Computed values

hydroxylated (-111)-oriented monoclinic HfO2 surface with 2.3 × 10¹⁴ terminal and 2.3 × 10¹⁴ bridging OH per cm², band of the skeletal bend at Hf bonded to five O (mixed with the Hf-O stretch of O bonded to C and two Hf; 2 modes per cell) at the reacting site after the step O-H* + Hf(OMe)4 → O-Hf(OMe)3* + MeOH, cell area 1.3 nm² | GGA-PBEsol (remark: not checked against measurements; the product may have lower forms; less sure, as it couples to atoms that were held) | infrared intensity (per cell, field normal to the surface): 15 km/mol
a single Sb adatom on TiN(111), with a full layer of NH in the places of the next N | transition-state theory on r2SCAN+rVV10 (remark: this method missed its lab check on barriers; it has partly or wholly broken a bond of the surface; an idealized termination; the prefactor is assumed, and may be tenfold off) | rate per path of hopping in the easiest direction (25 °C): 0.044 s⁻¹ | rate per path of hopping in the easiest direction (100 °C): 39 s⁻¹ | rate per path of hopping in the easiest direction (250 °C): 94000 s⁻¹ | rate per path of hopping in the easiest direction (400 °C): 7.6e+06 s⁻¹
cassiterite (SnO2), Sc incorporated on the Sn sublattice (ScSn), charge +1, spin 1, about C2v symmetry, nucleus: Sc with 6 O at 2.01 to 2.27 Å, part of the defect, 2.27 Å from the atom with the most spin | PBEsol on HSE06 geometries (remark: not a gapped ground state in this method) | net spin on the atom (in its Voronoi cell): -0.017 electrons
amorphous InGaZnO4 surface with 6.9 OH groups per nm², band of the antisymmetric C-H stretch of CH3 bonded to C (6 modes per cell) at the reacting site after the step O-H* + Si(OEt)4 → O-Si(OEt)3* + EtOH, cell area 1.2 nm² | r2SCAN+rVV10 (remark: not checked against measurements; one small patch, and a learned potential made the glass; the product may have lower forms) | infrared intensity (per cell, field normal to the surface): 42 km/mol
clean, distorted cubic TaN(100) surface, surface Ta atom (bonded to 5 N and H, and to C of the adsorbate; 0.6 Å below the adsorbate-free surface's top heavy atom) beside intact adsorbed GaEt3, adsorbed at a surface density of 0.65 × 10¹⁴ per cm² | RPBE ΔSCF on r2SCAN+rVV10 geometries (remark: its lab check passed, but had no case like this; the thin slab distorts; the surface is metastable, as it has a lower form; the slab is probably too thin, so it may be 0.4 eV off; its calibration, in a metal, may not carry over) | core-level Ta 4f7/2 binding energy (from the Fermi level, calibrated to one measured line): 23.81 eV
missing N atom near the interface of a Si3N4 film on Si(111), within a-Si3N4, 0.8 Å beyond interface 1, first shell of 3 Si | HISS (remark: one site in one model; shallow levels aren't counted) | stable charge across the gap of Si: 1 e
amorphous mixed oxide of indium, gallium and zinc in the atomic proportions 1:2:1, O atom (of a hydroxyl; neighbours Ga at 1.88 Å (which has 4 O), Zn at 2.07 Å (4 O); H at 0.969 Å; 0.97 Å from the defect) at interstitial H (charge -1; as a hydroxyl; nearest metals Ga at 2.4 Å, Zn at 2.6 Å, In at 3.0 Å, Ga at 3.1 Å and Ga at 3.5 Å) | HSE06 ΔSCF on r2SCAN geometries (remark: a learned potential made the glass; it may ionize in a larger cell; metals trap two of the electrons, and in HSE06 such forms are almost never as stable as charge +1; without the cell's charged background, about 0.2 eV higher per unit of positive charge) | core-level O 1s binding-energy shift (relative to its element's mean in the defect-free film): 1.83 eV
SiO2/GaN (polar faces), N atom (bonded to 1 Si at 1.77 Å and 3 Ga at 1.93 to 2.00 Å; bonded to the added Si; 1.6 Å into the GaN from the interface at the Ga face (0001) of GaN) at a Ga dangling bond (backed by three N) with Si in place of the Ga (charge +1; spin moment 1 μB; 0.9 Å into the GaN from the interface at the Ga face (0001) of GaN) in a stack | PBEsol ΔSCF on HSE06 geometries (remark: atoms' shifts narrowly missed their lab check; one small model of the interface; the mean of any spin-split line) | core-level N 1s binding-energy shift (relative to the same atom without the defect): 1.06 eV
α-cristobalite SiO2(101) with 4.9 single silanols per nm², band of the O-O stretch of OH bonded to Hf and O (one mode per cell) at the reacting site after the step O-HfCl3* + H2O2 → O-HfCl2(OOH)* + HCl (earlier: HfCl4 binds at O-H and loses Cl as HCl), 1.6 nm² cell | GGA-PBEsol (remark: the product may have lower forms) | mean length of the stretching bonds: 1.471 Å
GaN (P63mc), Be interstitial at the perfect 1/3⟨11-20⟩(0001) screw dislocation, Burgers vector 1/3⟨11-20⟩, line along ⟨11-20⟩, core structure: shuffle set, in the middle of a six-membered ring, one defect per 12.7 Å of line | dielectric-dependent r2SCAN hybrid on r2SCAN geometries (remark: the same calculation in r2SCAN missed its lab check in Si; the core shifts or is rebuilt, so it depends on the defects' spacing) | binding energy to the dislocation (positive if they attract, charge +2): 2.62 eV
C (Fd-3m), vacancy of C next to interstitial H, net spin 2 μB at charge -1 and 1 μB at charge -2 | HSE (remark: from an extrapolated curve; such barriers missed their lab check, and real ones can be far lower) | classical capture barrier from the configuration-coordinate curves (electron capture at charge -1): 1.05 eV
Ru2Al3 (I4/mmm), Re migration by the vacancy mechanism, on Al's site, paired with a vacancy of Al | r²SCAN (remark: not checked against measurements; activation energies built on it missed their lab check) | migration barrier (within the (001) plane): 1.34 eV | upper bound on the migration barrier (in all three dimensions): 4.17 eV | top of the highest hop in which the guest moves (above the lowest guest-vacancy pair): 1.34 eV